Relaxed structures from a DFT study of interstitial Ca at the 30° Shockley partial in Si (Fd-3m)

They can include metastable forms and reference structures, such as a clean host or a free molecule. Learned potentials proposed many of the starting structures, and made any amorphous part.

The defect in the dipole's cell (CaSi576, charge +2), relaxed in r2SCAN:
577
Lattice="20.5541 -18.8822 0.9265 19.5229 18.8822 -0.7957 0 0 15.3992" pbc="T T T"
Si 11.993 9.028 -0.321
Si 27.567 9.824 -0.265
Si 16.498 5.888 -0.154
Si 25.377 6.672 -0.181
Si 25.362 9.021 -0.187
Si 14.233 9.806 -0.203
Si 14.263 12.174 -0.179
Si 21.013 2.739 -0.053
Si 16.547 3.532 -0.089
Si 23.219 3.532 -0.079
Si 23.168 5.883 -0.13
Si 18.723 6.667 -0.126
Si 18.707 9.023 -0.139
Si 20.93 9.805 -0.135
Si 20.942 12.161 -0.104
Si 16.505 12.947 -0.112
Si 23.16 12.947 -0.131
Si 23.195 15.303 -0.063
Si 16.567 15.305 -0.033
Si 18.806 16.103 -0.012
Si 12.378 -0.411 0.139
Si 14.549 0.389 0.065
Si 21.115 0.386 0.054
Si 12.422 -2.778 0.265
Si 25.753 -2.763 0.25
Si 28.088 -6.66 0.399
Si 10.289 -6.035 0.436
Si 10.284 -3.726 0.437
Si 30.33 -3.442 0.444
Si 30.327 -5.841 0.496
Si 8.05 -6.726 0.556
Si 5.878 -2.775 0.672
Si 32.613 -2.741 0.843
Si 5.952 -0.394 0.851
Si 3.788 0.408 0.944
Si 39.552 -0.411 1.073
Si 37.36 0.401 1.134
Si 4.066 2.763 1.166
Si 6.334 3.529 1.245
Si 6.378 5.894 1.319
Si 32.921 -0.423 1.405
Si 33.137 3.621 1.446
Si 33.145 5.961 1.488
Si 8.627 6.646 1.517
Si 28.698 6.718 1.612
Si 28.692 9.059 1.629
Si 10.876 9.839 1.576
Si 9.185 -0.625 1.717
Si 10.948 2.693 1.679
Si 30.928 2.898 1.703
Si 13.135 5.879 1.678
Si 26.503 5.898 1.729
Si 15.358 9.028 1.736
Si 24.252 9.799 1.748
Si 24.343 2.744 1.843
Si 13.171 3.516 1.759
Si 26.541 3.544 1.782
Si 19.839 5.881 1.807
Si 15.366 6.667 1.756
Si 22.056 6.664 1.796
Si 22.037 9.017 1.786
Si 17.59 9.806 1.783
Si 24.255 12.147 1.775
Si 17.611 12.165 1.816
Si 19.84 12.95 1.831
Si 28.867 -0.378 1.946
Si 24.472 0.393 1.936
Si 17.676 2.743 1.858
Si 19.892 3.527 1.862
Si 19.892 15.307 1.906
Si 22.116 16.105 1.886
Si 15.594 -0.4 2.038
Si 22.266 -0.405 1.968
Si 11.245 0.367 2.036
Si 17.799 0.391 1.998
Si 17.97 -16.113 2.105
Si 20.197 -15.318 2.084
Si 20.174 -3.537 2.109
Si 15.724 -2.753 2.126
Si 22.392 -2.756 2.114
Si 20.244 -12.961 2.154
Si 15.834 -12.151 2.211
Si 22.475 -12.178 2.169
Si 15.826 -9.802 2.232
Si 22.489 -9.818 2.197
Si 18.043 -9.024 2.194
Si 24.723 -9.041 2.243
Si 18.016 -6.671 2.179
Si 24.71 -6.678 2.22
Si 13.572 -5.904 2.243
Si 20.234 -5.891 2.168
Si 13.526 -3.551 2.192
Si 26.902 -3.528 2.218
Si 26.944 -5.893 2.298
Si 9.17 -2.885 2.328
Si 29.132 -2.712 2.304
Si 29.201 -9.853 2.4
Si 11.391 -9.062 2.35
Si 11.377 -6.724 2.372
Si 30.945 0.615 2.449
Si 31.453 -6.659 2.461
Si 6.943 -5.957 2.5
Si 6.962 -3.619 2.547
Si 33.704 -5.917 2.666
Si 7.256 0.364 2.699
Si 33.758 -3.553 2.759
Si 36.023 -2.78 2.828
Si 2.718 -0.408 2.862
Si 0.528 0.399 2.918
Si 36.32 -0.429 3.064
Si 34.176 0.405 3.226
Si 7.477 2.705 3.152
Si 34.213 2.786 3.331
Si 32.034 6.723 3.431
Si 9.747 3.432 3.536
Si 9.752 5.824 3.476
Si 29.794 6.034 3.545
Si 11.993 9.029 3.53
Si 29.771 3.724 3.574
Si 11.987 6.648 3.576
Si 27.581 9.811 3.582
Si 14.315 2.736 3.725
Si 27.638 2.775 3.713
Si 16.492 5.883 3.697
Si 23.178 5.883 3.716
Si 18.718 6.665 3.724
Si 25.389 6.675 3.664
Si 18.706 9.022 3.71
Si 25.368 9.025 3.66
Si 14.232 9.809 3.65
Si 20.93 9.806 3.714
Si 14.259 12.177 3.68
Si 20.947 12.163 3.744
Si 16.5 12.949 3.744
Si 23.169 12.949 3.717
Si 27.697 0.414 3.827
Si 21.021 2.741 3.793
Si 16.54 3.526 3.762
Si 23.228 3.53 3.767
Si 16.557 15.307 3.828
Si 23.217 15.307 3.782
Si 18.796 16.103 3.846
Si 18.951 -0.397 3.913
Si 25.526 -0.405 3.9
Si 14.436 0.386 3.946
Si 21.155 0.389 3.889
Si 21.28 -16.116 4.002
Si 23.522 -15.322 4.025
Si 19.054 -2.75 4.023
Si 12.224 -0.428 4.046
Si 16.9 -15.305 4.057
Si 23.578 -12.963 4.097
Si 16.927 -12.949 4.119
Si 19.147 -12.168 4.089
Si 19.149 -9.812 4.116
Si 21.374 -9.033 4.118
Si 21.35 -6.677 4.101
Si 16.904 -5.89 4.105
Si 23.577 -5.9 4.129
Si 16.846 -3.538 4.05
Si 23.521 -3.545 4.061
Si 12.415 -2.774 4.122
Si 25.742 -2.751 4.102
Si 25.821 -12.189 4.161
Si 12.513 -9.827 4.247
Si 25.845 -9.821 4.182
Si 14.718 -9.025 4.167
Si 14.694 -6.676 4.156
Si 28.093 -6.663 4.25
Si 28.085 -9.043 4.297
Si 10.246 -5.914 4.293
Si 30.332 -5.847 4.348
Si 10.225 -3.553 4.3
Si 30.35 -3.458 4.293
Si 8.047 -6.724 4.406
Si 5.919 -2.794 4.515
Si 6.131 -0.432 4.638
Si 32.634 -2.744 4.674
Si 3.923 0.39 4.749
Si 30.946 0.615 4.855
Si 39.51 -0.412 4.969
Si 37.324 0.398 5.042
Si 4.085 2.754 5.006
Si 33.003 -0.419 5.084
Si 6.347 3.518 5.078
Si 6.386 5.886 5.16
Si 33.142 3.63 5.272
Si 33.148 5.965 5.334
Si 30.939 2.892 5.397
Si 8.631 6.643 5.362
Si 10.875 9.838 5.428
Si 10.921 2.68 5.544
Si 13.125 5.869 5.531
Si 28.691 6.731 5.503
Si 28.689 9.066 5.502
Si 13.156 3.501 5.614
Si 26.526 3.555 5.635
Si 26.495 5.907 5.588
Si 15.36 6.659 5.607
Si 22.058 6.664 5.641
Si 15.357 9.022 5.585
Si 22.037 9.016 5.633
Si 17.59 9.802 5.633
Si 24.252 9.797 5.596
Si 24.251 12.145 5.629
Si 28.96 -0.375 5.692
Si 17.68 2.745 5.703
Si 24.333 2.746 5.702
Si 19.895 3.528 5.707
Si 19.842 5.882 5.653
Si 17.615 12.161 5.663
Si 19.844 12.948 5.679
Si 22.126 16.105 5.728
Si 15.628 -0.4 5.843
Si 22.24 -0.405 5.843
Si 17.823 0.393 5.818
Si 24.436 0.393 5.817
Si 19.899 15.305 5.75
Si 20.192 -15.316 5.942
Si 17.966 -16.114 5.966
Si 20.242 -12.959 6.008
Si 22.471 -12.173 6.023
Si 22.489 -9.815 6.048
Si 18.044 -9.022 6.045
Si 18.014 -6.67 6.033
Si 20.231 -5.891 6.02
Si 13.533 -3.554 6.04
Si 20.171 -3.538 5.961
Si 15.73 -2.753 5.968
Si 22.387 -2.756 5.965
Si 11.088 0.348 5.986
Si 15.835 -12.147 6.056
Si 15.828 -9.799 6.082
Si 24.723 -9.037 6.094
Si 24.713 -6.674 6.068
Si 13.577 -5.906 6.085
Si 26.948 -5.886 6.143
Si 26.911 -3.519 6.06
Si 29.148 -2.703 6.134
Si 29.202 -9.856 6.249
Si 11.39 -9.063 6.175
Si 11.381 -6.727 6.172
Si 31.449 -6.662 6.315
Si 9.144 -2.874 6.306
Si 6.937 -5.96 6.354
Si 6.944 -3.623 6.426
Si 33.695 -5.908 6.524
Si 33.742 -3.541 6.613
Si 36.003 -2.771 6.685
Si 2.782 -0.408 6.664
Si 0.591 0.398 6.736
Si 7.089 0.392 6.653
Si 36.178 -0.409 6.948
Si 9.14 -0.622 6.961
Si 7.448 2.722 7.023
Si 33.982 0.422 7.072
Si 34.173 2.786 7.174
Si 9.745 5.828 7.33
Si 32.032 6.729 7.276
Si 9.732 3.44 7.392
Si 29.832 3.577 7.376
Si 29.828 5.931 7.385
Si 11.983 6.647 7.427
Si 11.993 9.027 7.379
Si 27.566 9.827 7.433
Si 27.65 2.771 7.545
Si 16.498 5.888 7.546
Si 25.375 6.677 7.516
Si 25.361 9.024 7.512
Si 14.233 9.806 7.498
Si 14.263 12.173 7.523
Si 27.813 0.423 7.606
Si 14.329 2.737 7.572
Si 21.009 2.74 7.645
Si 16.548 3.532 7.611
Si 23.214 3.533 7.617
Si 23.167 5.885 7.569
Si 18.724 6.666 7.573
Si 18.708 9.022 7.561
Si 20.931 9.804 7.564
Si 20.942 12.16 7.597
Si 16.504 12.948 7.588
Si 23.161 12.946 7.569
Si 23.196 15.302 7.638
Si 25.61 -0.403 7.718
Si 21.11 0.387 7.747
Si 16.565 15.307 7.666
Si 18.806 16.103 7.69
Si 21.295 -16.116 7.847
Si 12.378 -0.411 7.838
Si 18.907 -0.399 7.774
Si 14.55 0.39 7.765
Si 16.873 -15.312 7.907
Si 23.534 -15.324 7.866
Si 23.584 -12.965 7.941
Si 19.139 -12.171 7.941
Si 16.838 -3.536 7.902
Si 23.524 -3.541 7.907
Si 19.046 -2.751 7.874
Si 25.748 -2.751 7.943
Si 16.917 -12.955 7.968
Si 25.826 -12.196 8.006
Si 19.148 -9.814 7.966
Si 25.846 -9.827 8.029
Si 14.712 -9.028 8.017
Si 21.373 -9.033 7.969
Si 14.684 -6.679 8.009
Si 21.353 -6.676 7.951
Si 16.894 -5.89 7.956
Si 23.579 -5.897 7.977
Si 12.422 -2.778 7.965
Si 12.497 -9.809 8.097
Si 28.084 -9.045 8.146
Si 28.087 -6.665 8.098
Si 10.29 -6.034 8.136
Si 10.284 -3.726 8.136
Si 30.331 -3.453 8.139
Si 30.323 -5.844 8.199
Si 8.05 -6.724 8.255
Si 5.879 -2.776 8.373
Si 32.601 -2.729 8.531
Si 5.953 -0.395 8.552
Si 3.789 0.408 8.647
Si 39.555 -0.412 8.781
Si 37.365 0.398 8.838
Si 4.066 2.762 8.867
Si 6.334 3.528 8.945
Si 32.843 -0.392 8.986
Si 6.378 5.893 9.019
Si 33.123 3.621 9.132
Si 33.14 5.958 9.179
Si 8.627 6.645 9.217
Si 30.909 2.902 9.325
Si 28.692 6.731 9.305
Si 28.688 9.066 9.331
Si 10.876 9.835 9.276
Si 9.185 -0.625 9.417
Si 10.948 2.693 9.379
Si 13.135 5.879 9.378
Si 26.498 5.907 9.429
Si 15.358 9.028 9.436
Si 24.253 9.799 9.449
Si 24.334 2.746 9.541
Si 13.172 3.516 9.459
Si 26.526 3.556 9.465
Si 19.84 5.88 9.507
Si 15.366 6.666 9.456
Si 22.056 6.664 9.496
Si 22.038 9.016 9.486
Si 17.59 9.806 9.483
Si 24.256 12.147 9.476
Si 17.611 12.165 9.514
Si 19.84 12.949 9.531
Si 28.812 -0.395 9.589
Si 24.451 0.392 9.618
Si 17.676 2.743 9.559
Si 19.893 3.526 9.562
Si 19.892 15.306 9.606
Si 22.116 16.104 9.587
Si 15.595 -0.399 9.739
Si 22.253 -0.405 9.664
Si 11.245 0.367 9.736
Si 17.8 0.391 9.699
Si 17.971 -16.115 9.803
Si 20.197 -15.318 9.785
Si 20.172 -3.538 9.808
Si 15.725 -2.753 9.826
Si 22.389 -2.756 9.81
Si 30.875 0.621 9.83
Si 20.244 -12.961 9.854
Si 15.829 -12.151 9.907
Si 22.474 -12.179 9.869
Si 15.826 -9.803 9.931
Si 22.487 -9.82 9.896
Si 18.042 -9.024 9.893
Si 24.72 -9.044 9.942
Si 18.015 -6.672 9.879
Si 24.705 -6.682 9.918
Si 13.572 -5.903 9.943
Si 20.232 -5.891 9.867
Si 13.527 -3.55 9.891
Si 26.893 -3.535 9.908
Si 11.389 -9.06 10.05
Si 26.937 -5.897 9.994
Si 9.17 -2.885 10.028
Si 29.118 -2.715 9.986
Si 29.201 -9.855 10.099
Si 11.377 -6.723 10.072
Si 31.452 -6.664 10.158
Si 6.944 -5.958 10.201
Si 6.963 -3.62 10.248
Si 33.7 -5.911 10.364
Si 33.748 -3.545 10.44
Si 7.257 0.364 10.4
Si 36.014 -2.778 10.523
Si 2.719 -0.41 10.566
Si 0.529 0.398 10.621
Si 36.28 -0.424 10.752
Si 34.116 0.394 10.849
Si 7.478 2.705 10.853
Si 34.205 2.773 11.007
Si 32.032 6.722 11.123
Si 9.748 3.432 11.236
Si 29.76 3.734 11.2
Si 9.753 5.824 11.176
Si 29.789 6.042 11.237
Si 11.993 9.028 11.23
Si 11.987 6.647 11.276
Si 14.231 9.81 11.349
Si 27.581 9.811 11.286
Si 27.641 0.423 11.443
Si 14.315 2.736 11.425
Si 27.628 2.786 11.39
Si 16.493 5.883 11.397
Si 23.178 5.883 11.419
Si 18.719 6.664 11.424
Si 25.388 6.676 11.366
Si 18.707 9.021 11.41
Si 25.368 9.026 11.363
Si 20.93 9.806 11.414
Si 14.257 12.18 11.375
Si 20.948 12.162 11.444
Si 16.499 12.948 11.442
Si 23.169 12.949 11.417
Si 21.021 2.741 11.496
Si 16.541 3.525 11.463
Si 23.228 3.53 11.468
Si 16.554 15.307 11.519
Si 23.217 15.306 11.482
Si 18.792 16.103 11.544
Si 18.952 -0.397 11.616
Si 25.49 -0.41 11.587
Si 14.437 0.386 11.646
Si 21.156 0.389 11.592
Si 21.279 -16.116 11.702
Si 16.891 -15.309 11.75
Si 23.521 -15.323 11.726
Si 19.054 -2.75 11.724
Si 12.225 -0.429 11.746
Si 16.923 -12.954 11.813
Si 23.578 -12.964 11.797
Si 19.143 -12.17 11.787
Si 19.147 -9.814 11.815
Si 21.371 -9.035 11.818
Si 21.347 -6.679 11.801
Si 16.904 -5.891 11.804
Si 23.573 -5.903 11.827
Si 16.846 -3.539 11.75
Si 23.515 -3.547 11.758
Si 12.415 -2.774 11.822
Si 25.735 -2.753 11.792
Si 25.82 -12.19 11.861
Si 12.512 -9.828 11.945
Si 25.843 -9.823 11.881
Si 14.717 -9.026 11.865
Si 14.693 -6.677 11.856
Si 28.089 -6.666 11.945
Si 28.084 -9.045 11.996
Si 10.246 -5.914 11.993
Si 30.328 -5.853 12.043
Si 10.225 -3.553 12
Si 30.341 -3.464 11.973
Si 8.048 -6.725 12.109
Si 5.92 -2.794 12.215
Si 30.883 0.616 12.237
Si 6.133 -0.432 12.339
Si 32.62 -2.747 12.362
Si 3.925 0.39 12.449
Si 32.941 -0.407 12.735
Si 39.495 -0.412 12.666
Si 37.302 0.4 12.724
Si 4.085 2.754 12.706
Si 6.348 3.518 12.778
Si 6.386 5.887 12.86
Si 30.926 2.895 13.013
Si 33.144 3.616 12.953
Si 33.145 5.957 13.025
Si 8.632 6.644 13.062
Si 10.875 9.838 13.127
Si 10.921 2.68 13.244
Si 13.126 5.868 13.231
Si 28.694 6.721 13.202
Si 28.691 9.061 13.207
Si 28.883 -0.404 13.268
Si 13.156 3.501 13.314
Si 26.532 3.551 13.326
Si 26.497 5.904 13.29
Si 15.359 6.659 13.306
Si 22.058 6.664 13.342
Si 15.356 9.022 13.283
Si 22.037 9.016 13.334
Si 17.59 9.802 13.332
Si 24.251 9.797 13.298
Si 24.251 12.145 13.33
Si 17.68 2.744 13.405
Si 24.337 2.746 13.404
Si 19.896 3.527 13.409
Si 19.842 5.881 13.354
Si 17.615 12.161 13.361
Si 19.843 12.949 13.377
Si 19.898 15.306 13.448
Si 22.125 16.105 13.426
Si 15.629 -0.4 13.544
Si 22.242 -0.406 13.549
Si 17.825 0.393 13.52
Si 24.44 0.393 13.52
Si 20.188 -15.317 13.641
Si 17.959 -16.114 13.66
Si 20.239 -12.96 13.706
Si 22.47 -12.175 13.722
Si 22.487 -9.815 13.747
Si 18.041 -9.025 13.744
Si 18.013 -6.673 13.733
Si 20.23 -5.893 13.72
Si 13.533 -3.555 13.74
Si 20.171 -3.539 13.662
Si 15.73 -2.754 13.668
Si 22.387 -2.758 13.665
Si 11.088 0.348 13.686
Si 15.833 -12.153 13.751
Si 15.825 -9.803 13.781
Si 24.722 -9.038 13.794
Si 24.71 -6.675 13.767
Si 13.577 -5.907 13.785
Si 26.947 -5.89 13.841
Si 26.899 -3.523 13.755
Si 29.142 -2.714 13.817
Si 29.202 -9.855 13.948
Si 11.391 -9.065 13.874
Si 11.38 -6.729 13.873
Si 31.448 -6.66 14.011
Si 9.143 -2.874 14.006
Si 6.937 -5.96 14.055
Si 6.944 -3.623 14.127
Si 33.693 -5.906 14.221
Si 33.739 -3.536 14.304
Si 36.002 -2.781 14.382
Si 2.779 -0.408 14.361
Si 0.586 0.398 14.429
Si 7.09 0.393 14.353
Si 36.176 -0.422 14.638
Si 9.141 -0.622 14.661
Si 7.448 2.723 14.722
Si 33.971 0.413 14.775
Si 34.165 2.787 14.873
Ca 30.897 0.66 15.047
Si 9.745 5.829 15.03
Si 32.048 6.725 14.975
Si 9.732 3.441 15.092
Si 29.843 3.567 15.085
Si 29.846 5.934 15.087
Si 11.983 6.648 15.126
Si 27.653 2.765 15.245
Si 27.82 0.409 15.304
Si 14.328 2.736 15.271
Si 25.609 -0.419 15.426
Si 21.293 -16.116 15.545
Si 18.91 -0.4 15.476
Si 16.873 -15.314 15.606
Si 23.533 -15.324 15.565
Si 23.584 -12.964 15.641
Si 19.137 -12.173 15.64
Si 16.838 -3.537 15.602
Si 23.523 -3.542 15.608
Si 19.046 -2.752 15.575
Si 16.912 -12.955 15.667
Si 25.827 -12.194 15.705
Si 19.147 -9.816 15.665
Si 25.847 -9.824 15.729
Si 14.713 -9.03 15.716
Si 21.372 -9.034 15.669
Si 14.683 -6.68 15.708
Si 21.353 -6.677 15.651
Si 16.894 -5.891 15.656
Si 23.58 -5.899 15.677
Si 12.498 -9.81 15.796
Si 28.086 -9.043 15.845
